Computed values

Within hybrid DFT (HSE06), monoclinic Na3Sn2TaSe6 in #12 is found to have a calculated band gap Eg of 0.6 eV.
Within DFT (r2SCAN), HoPt2 in Fd-3m is found to have a CIELAB lightness L* of 82, a CIELAB a* of -6, a CIELAB b* of -4 and a chroma C* of 7.